Compound	Symmetry	Theory	Result
C₂₆H₃₆B₁₀O₈	No. 2	r2SCAN+rVV10	C 2p orbital occupancy per atom 2.8; VBM-referenced center of mass of the occupied C 2p partial DOS -4.54 eV; H 1s orbital occupancy per atom 0.8; VBM-referenced center of mass of the occupied H 1s partial DOS -4.23 eV; B 2p orbital occupancy per atom 2.2; VBM-referenced center of mass of the occupied B 2p partial DOS -3.71 eV
Co3Mn3V2O16	P1	r2SCAN+U	bulk-to-shear modulus ratio 1.70; longitudinal speed of sound 7.09 km/s; transverse wave speed cT 4.07 km/s; mean sound velocity vm 4.52 km/s; Debye temp. 626 K; amorphous limit of the lattice thermal conductivity 1.8 W/m·K
As4 Ca3 Co2 Cu2	No. 164	r²SCAN	formation enthalpy -0.75 eV per atom
Ca2Pd4SnGe3	P-4m2	r²SCAN	reflectance at a wavelength of 450 nm 47 %; reflectance at a wavelength of 550 nm 67 %; reflectance at a wavelength of 633 nm 71 %; reflectance at a wavelength of 650 nm 71 %
Y6MgNi2	Immm	r²SCAN	⟨q_Bader⟩(Y) 0.95 e; ⟨q_Bader⟩(Mg) -1.39 e; ⟨q_Bader⟩(Ni) -2.16 e
Al1 Ca2 Ge3 Ni4	No. 115	r²SCAN	lightness (L*) 80; CIE 1976 a* coordinate -2; CIELAB b* (+ yellow, − blue) 8; chroma C* 9
Eu3 Hg1 O1	No. 221	r2SCAN+rVV10	μ0M 2.14 T; electron spin polarisation at εF 57 %
B4 Ca1 Ga3 O12	No. 155	r²SCAN	net magnetization 0.05 μB per atom
C9H9NO3S	P-1	r2SCAN+rVV10	stiffness coefficient c24 2.2 GPa; stiffness coefficient c25 1.2 GPa; stiffness coefficient c26 4.9 GPa; stiffness coefficient c34 -7.4 GPa; stiffness coefficient c35 0.3 GPa; stiffness coefficient c36 0.5 GPa
LaSb2	P21/c	r2SCAN+rVV10	ωp 0.34 eV; r.m.s. Fermi speed 2.30 ×10⁵ m/s; smallest intraband plasma frequency 0.29 eV; highest plasma frequency ωp in any direction 0.38 eV; resistivity × MFP along the best axis 944 ×10⁻¹⁶ Ω m²
Ga3 Ge4 Mg1 Sr2	No. 115	r²SCAN	Vzz at the Sr nucleus 0.34 ×10²¹ V/m²; EFG asymmetry (Sr) 0.62; magnitude of the Sr quadrupole coupling constant 2.52 MHz; frequency of the uppermost Sr NQR line 0.407 MHz; Vzz at the Mg nucleus -0.35 ×10²¹ V/m²; EFG asymmetry (Mg) 0.00
Br1 Cl1 I2	No. 36	HSE	theoretical smallest direct gap 2.81 eV; theoretical Eg (with SOC) 2.40 eV; theoretical minimum direct band gap with spin-orbit coupling 2.72 eV